{"compound": "KBi2", "space_group": "Fd-3m", "system": "r2SCAN structure", "method": "DFT (r2SCAN)", "remark": "without dispersion, so weakly bound layers or chains may lie too far apart", "product ρλ of resistivity and mean free path (constant mean free path) [×10⁻¹⁶ Ω m²]": 14.4}
{"compound": "bond scission of adsorbed (CH3)3CNH2 that gives CH3C(CH2)(CH3)NH2* and H* on rhodium (111)", "method": "r2SCAN+rVV10//rev-vdW-DF2", "remark": "not checked against measurements; the slab's lower magnetic state isn't used", "reaction energy (each species adsorbed separately) [eV]": -0.12}
{"compound": "NiAl (nickel monoaluminide)", "space_group": "No. 221", "system": "Ar trapped at a vacancy of Al, Ar next to 8 Ni and 6 Al", "method": "DFT (r2SCAN)", "vibrational energy ħω of Ar in the fixed host (lowest of three modes) [meV]": 23, "vibrational energy ħω of Ar in the fixed host (middle of three modes) [meV]": 23, "vibrational energy ħω of Ar in the fixed host (highest of three modes) [meV]": 23}
{"compound": "gaseous MoCpH", "system": "name: (cyclopentadienyl)hydridomolybdenum", "method": "binary-encounter-Bethe (BEB) theory on Hartree-Fock orbitals with an ωB97M-V threshold", "remark": "not checked against measurements; Hartree-Fock's electronic state may differ from DFT's; a ground state's spin is unsure", "total electron-impact ionization cross section at 50 eV [Å²]": 16.1, "total electron-impact ionization cross section at 70 eV [Å²]": 16.8, "total electron-impact ionization cross section at 100 eV [Å²]": 16.2, "total electron-impact ionization cross section at 200 eV [Å²]": 12.7, "total electron-impact ionization cross section at 500 eV [Å²]": 7.45, "total electron-impact ionization cross section at 1000 eV [Å²]": 4.51}